Simulation summary

Task: estimate the LDA result for a sheet of In2Te5 (Cmc21) (1 layer).
Answer: electron affinity χ 4.02 eV

Task: estimate the HSE06@PBE result for a 2D form of CdI2-type GeI2 (No. 164) (3 layers).
Answer: electron affinity χ 3.44 eV